Calculations on an O atom (bonded to 1 In, 2 Ga and 1 Zn; 2.67 Å from the defect) at an O vacancy (charge +2; the missing O was bonded to 2 In and 2 Ga; nearest metals In at 2.3 Å, Ga at 2.5 Å, In at 2.6 Å, Ga at 3.0 Å and Ga at 3.3 Å) in a-InGaZnO₄ at a low density of 5.53 g/cm³ with r2SCAN (remark: such values missed their lab check; a learned potential made the glass) yield a NQCC C_Q for ¹⁷O of 2.37 MHz and an EFG tensor asymmetry of 0.84.
Calculations on an O atom (bonded to 2 In, 1 Ga and 1 Zn; to 2 In and 1 Ga without the defect; 3.23 Å from the defect) at interstitial H (charge -1; as a hydroxyl; nearest metals Zn at 2.4 Å, In at 2.7 Å, Ga at 2.7 Å, Zn at 2.7 Å and In at 2.8 Å) in amorphous InGaZnO_x (In/Ga/Zn molar ratio 1/3/2) with HSE06 on r2SCAN geometries (remark: such values missed their lab check; a learned potential made the glass; metals trap two of the electrons, and in HSE06 such forms are almost never as stable as charge +1; includes a lasting rearrangement of the glass) yield a NQCC C_Q for ¹⁷O of 3.71 MHz.